Calculated properties

Task: estimate the r2SCAN+rVV10 result for Mg4SiTe2 (P3m1, trigonal).
Answer: density 3.18 g/cm³, energy above competing phases 60 meV/atom and cohesive energy 3.05 eV/atom

Task: estimate the r2SCAN+rVV10 result for Si4BiAs5 (Cm, monoclinic).
Answer: net moment 0.00 μB/atom

Task: estimate the DFT-r2SCAN result for Ba2ErNbO6 (Fm-3m).
Answer: density 7.02 g/cm³

Task: estimate the DFT-HSE06 result for YAsTe (Pnma, orthorhombic).
Answer: theoretical band gap 0.57 eV